{"formula": "Hg3MgS4", "sg": "P-43m", "xc": "r2SCAN", "theoretical density [g/cc]": 6.23, "ΔE vs. competing phases [meV atom⁻¹]": 39, "cohesion energy [eV per atom]": 2.43}
{"formula": "HfZr4N", "sg": "C2/c", "xc": "r2SCAN", "theoretical density [g/cc]": 7.74, "ΔE vs. competing phases [meV atom⁻¹]": 34, "cohesion energy [eV per atom]": 6.32, "D(EF) [per eV per atom]": 0.62}